Simulation summary

cubic Y2O3 (Ia-3), Ge migration by the interstitial mechanism, path: the lowest for long-range travel, charge 0 by r2SCAN meta-GGA (remark: a rival form or path lies close; it may have changed its form; not checked against measurements) => migration barrier at +2% biaxial strain in the (001) plane in the most favourable orientation 0.656 eV